{"formula": "monoclinic Ge3 S1 Se2 Sn1 Te1", "sg": "Pm", "case": "Pm order with 46% unlike pairs", "xc": "HSE", "remark": "doubtful: the cells may differ in a second way, such as a distortion that only some of them made, so their differences needn't come from the stated change", "computed band gap [eV]": 0.2}
{"formula": "orthorhombic Cu4 In3 Sb1", "sg": "Cmmm", "xc": "r²SCAN", "remark": "doubtful", "density of states within about 0.2 eV of the Fermi level [states/eV per atom]": 0.361}
{"formula": "Si3GeC6", "sg": "Cm", "case": "+2.4% uniaxial strain along [100]", "xc": "r²SCAN", "computed smallest direct gap [eV]": 1.092}
{"formula": "87R-silicon carbide", "case": "+2.4% biaxial strain in the (0001) plane, other dimensions held", "xc": "HSE", "remark": "doubtful: the result may have an error that comes from the set-up or the analysis", "hole mass (harmonic mean over directions) [m_e]": 0.558, "measured": "unstrained SiC (alpha, wurtzite, P63mc): hole mass = 1 m_e (300 K)"}